Relaxed structures from a DFT study of a free-standing (101) film of 8 cation layers cut from polar orthorhombic (Pca21) HfO2; polar axis c, with 3 H2O taken up on each face per 36 Å² cell

They can include metastable forms, forms that only their symmetry keeps from distorting, and reference structures, such as a clean host or a free molecule. Many lattices were held, and may come from another functional. Learned potentials proposed many of the starting structures, and made any amorphous part.

A film (12 H, 16 Hf and 38 O atoms), relaxed in r2SCAN+rVV10:
66
Lattice="5.0147 0 0 0 7.2581 0 0 0 31.8" pbc="T T F"
H 1.178 4.206 7.015
H 2.232 7.122 7.191
H 0.308 6.186 7.654
O 0.113 7.173 7.74
O 0.783 4.623 7.783
H 4.098 7.255 7.82
O 2.67 7.246 8.038
H 4.222 2.424 8.479
H 3.08 5.671 8.676
O 4.875 2.302 9.178
O 3.083 5 9.385
Hf 1.215 0.55 9.516
O 2.339 2.284 9.548
Hf 1.207 4.048 9.725
O 0.507 5.965 10.203
O 2.765 0.15 11.015
Hf 3.654 2.163 11.131
O 0.409 1.152 11.305
O 2.475 3.935 11.423
Hf 3.76 5.603 11.384
O 4.976 3.807 11.527
Hf 1.407 0.298 12.975
O 2.793 1.976 12.965
O 4.754 6.415 12.975
O 2.398 5.643 13.109
Hf 1.416 3.674 13.263
O 0.375 1.987 13.805
O 2.355 0.235 14.817
O 0.348 4.552 14.762
Hf 3.713 5.73 14.825
O 2.725 3.678 14.894
Hf 3.746 1.818 15.074
O 4.758 0.075 15.613
O 4.749 2.675 16.636
O 2.694 5.592 16.575
Hf 1.397 3.836 16.662
O 2.386 1.817 16.782
Hf 1.377 7.21 16.9
O 0.32 5.439 17.427
O 2.413 3.759 18.424
O 0.331 0.748 18.477
Hf 3.715 1.958 18.481
O 2.711 7.151 18.596
Hf 3.772 5.335 18.776
O 4.791 3.54 19.296
O 2.627 1.862 20.177
Hf 1.381 0.052 20.307
O 2.317 5.294 20.448
O 4.742 6.102 20.362
Hf 1.386 3.436 20.613
O 0.307 1.66 21.161
O 2.547 0.034 21.956
O 2.835 3.393 22.223
O 0.333 4.321 22.233
Hf 3.528 5.427 22.225
Hf 3.774 1.586 22.451
H 0.38 3.713 23.018
O 4.744 6.956 23.046
H 0.629 6.781 23.349
O 0.07 2.336 23.93
O 2.608 5.573 24.029
H 1.58 1.613 24.225
O 2.514 1.269 24.34
H 2.13 4.806 24.355
H 2.463 0.297 24.465
H 4.654 2.437 24.785

A film (12 H, 16 Hf and 38 O atoms), relaxed in r2SCAN+rVV10:
66
Lattice="5.0147 0 0 0 7.2581 0 0 0 31.9" pbc="T T F"
H 1.411 0.322 6.989
H 0.371 4.301 7.263
H 1.409 5.515 7.553
O 1.84 7.017 7.639
O 1.19 4.52 7.717
H 3.895 0.387 8.123
O 4.522 0.847 8.694
H 4.334 2.405 8.801
H 3.288 5.535 8.887
O 4.357 3.228 9.371
Hf 1.274 0.238 9.643
O 2.628 5.626 9.581
O 2.03 2.154 9.668
Hf 1.147 4.016 9.933
O 0.205 5.841 10.214
Hf 3.591 2.139 11.174
O 0.255 1.068 11.338
O 2.628 0.165 11.352
O 2.459 3.971 11.484
Hf 3.713 5.627 11.606
O 4.957 3.809 11.798
Hf 1.362 0.362 13.127
O 2.754 2.066 13.068
O 4.746 6.406 13.142
O 2.363 5.618 13.302
Hf 1.383 3.702 13.415
O 0.343 1.988 13.941
O 2.35 0.263 14.94
O 0.304 4.533 14.938
Hf 3.689 5.736 15.006
O 2.685 3.684 15.086
Hf 3.72 1.847 15.22
O 4.737 0.09 15.763
O 2.659 5.609 16.744
O 4.728 2.667 16.796
Hf 1.361 3.844 16.829
O 2.364 1.825 16.934
Hf 1.346 7.232 17.059
O 0.287 5.459 17.585
O 0.321 0.771 18.64
Hf 3.692 1.96 18.639
O 2.373 3.745 18.602
O 2.694 7.18 18.739
Hf 3.732 5.35 18.941
O 4.754 3.565 19.444
O 2.642 1.826 20.375
Hf 1.363 0.06 20.469
O 4.683 6.166 20.524
O 2.272 5.341 20.566
Hf 1.38 3.451 20.743
O 0.294 1.697 21.316
O 2.425 0.005 22.218
O 2.839 3.446 22.277
O 0.371 4.41 22.336
Hf 3.535 5.441 22.382
Hf 3.697 1.615 22.554
H 0.385 3.79 23.119
O 4.699 7.057 23.22
H 0.646 7.008 23.292
O 4.972 2.465 24.009
H 1.427 1.98 24.314
O 3.031 5.222 24.303
O 2.367 1.6 24.43
H 2.238 0.693 24.734
H 4.49 2.838 24.756
H 3.504 5.795 24.911

A film (12 H, 16 Hf and 38 O atoms), relaxed in r2SCAN+rVV10:
66
Lattice="5.0147 0 0 0 7.2581 0 0 0 32" pbc="T T F"
H 1.433 0.358 6.988
H 0.409 4.334 7.256
H 1.44 5.552 7.551
O 1.864 7.054 7.638
O 1.225 4.556 7.714
H 3.926 0.424 8.12
O 4.546 0.882 8.699
H 4.362 2.442 8.8
H 3.316 5.575 8.884
O 4.386 3.266 9.369
Hf 1.301 0.273 9.644
O 2.657 5.665 9.578
O 2.058 2.189 9.669
Hf 1.176 4.052 9.93
O 0.234 5.876 10.214
Hf 3.619 2.176 11.173
O 0.281 1.103 11.337
O 2.655 0.199 11.354
O 2.487 4.011 11.48
Hf 3.741 5.664 11.605
O 4.986 3.844 11.797
Hf 1.389 0.398 13.127
O 2.775 2.108 13.062
O 4.773 6.44 13.143
O 2.389 5.649 13.306
Hf 1.407 3.737 13.413
O 0.364 2.02 13.94
O 2.385 0.311 14.93
O 0.32 4.557 14.937
Hf 3.712 5.772 15.005
O 2.707 3.71 15.095
Hf 3.751 1.883 15.225
O 4.77 0.118 15.763
O 2.656 5.665 16.722
O 4.762 2.683 16.809
Hf 1.389 3.878 16.827
O 2.388 1.843 16.955
Hf 1.355 0.008 17.074
O 0.29 5.474 17.583
Hf 3.705 1.997 18.649
O 2.432 3.816 18.57
O 0.308 0.761 18.665
O 2.696 7.178 18.78
Hf 3.775 5.38 18.957
O 4.798 3.568 19.471
O 2.59 1.91 20.324
Hf 1.379 0.089 20.49
O 2.315 5.321 20.637
O 4.748 6.118 20.558
Hf 1.37 3.473 20.804
O 0.296 1.689 21.357
O 2.569 0.078 22.123
O 2.838 3.415 22.411
O 0.329 4.343 22.437
Hf 3.527 5.458 22.405
Hf 3.787 1.618 22.669
H 0.384 3.745 23.227
O 4.75 6.973 23.245
H 0.629 6.779 23.553
O 0.074 2.358 24.151
O 2.571 5.627 24.195
H 1.585 1.617 24.43
O 2.515 1.265 24.541
H 2.109 4.858 24.538
H 2.457 0.289 24.641
H 4.667 2.441 25.012

A film (12 H, 16 Hf and 38 O atoms), relaxed in r2SCAN+rVV10:
66
Lattice="5.0147 0 0 0 7.2581 0 0 0 31.6" pbc="T T F"
H 1.094 0.199 6.998
H 2.228 4.398 7.127
H 0.325 5.382 7.672
H 4.124 4.315 7.841
O 0.137 4.405 7.785
O 0.809 6.986 7.783
O 2.67 4.3 7.974
H 4.278 2.018 8.555
H 3.159 5.96 8.654
O 4.963 2.081 9.232
O 3.177 6.636 9.356
Hf 1.329 3.788 9.544
O 2.393 1.979 9.636
Hf 1.268 0.281 9.703
O 0.643 5.61 10.211
O 3.102 4.15 10.62
Hf 3.743 2.163 11.172
Hf 3.816 5.902 11.293
O 0.018 0.51 11.418
O 0.545 3.237 11.47
O 2.535 0.297 11.551
O 3.049 2.709 12.975
O 0.021 5.583 12.952
O 2.527 5.433 13.074
Hf 1.275 0.027 13.2
Hf 1.246 3.774 13.312
O 0.562 1.827 13.829
O 3.085 0.329 14.273
Hf 3.763 5.64 14.787
Hf 3.76 2.133 14.91
O 5.014 3.959 15.042
O 0.58 6.688 15.131
O 2.506 3.839 15.16
O 0 1.789 16.566
O 3.078 6.205 16.611
O 2.506 1.673 16.676
Hf 1.256 3.504 16.821
Hf 1.252 7.252 16.957
O 0.574 5.301 17.477
O 3.089 3.806 17.886
Hf 3.759 1.858 18.396
Hf 3.753 5.615 18.541
O 5.008 0.176 18.68
O 0.591 2.89 18.744
O 2.5 0.083 18.789
O 3.091 2.422 20.224
O 4.979 5.261 20.226
O 2.464 5.177 20.261
Hf 1.231 6.997 20.448
Hf 1.284 3.463 20.559
O 0.558 1.532 21.125
O 3.066 0.039 21.53
Hf 3.661 5.36 22.038
Hf 3.72 1.877 22.204
O 5.013 3.699 22.325
O 2.525 3.587 22.376
O 0.569 6.296 22.375
H 0.767 3.694 22.929
H 0.534 6.986 23.066
O 0.043 1.34 23.755
O 2.532 1.231 23.925
H 1.511 1.343 23.881
H 2.714 0.252 24.037
O 3.273 5.924 23.964
H 2.752 5.318 24.497
H 4.622 1.213 24.602
